compound  space group  method  G [GPa]  E [GPa]  Poisson's coefficient ν  density [g/cm³]  bulk modulus B [GPa]  universal anisotropy index (5G_V/G_R + K_V/K_R − 6)
Er3Os4Ge13  Pm-3n, cubic  r²SCAN  72.1  182  0.27  10.1  130  0.07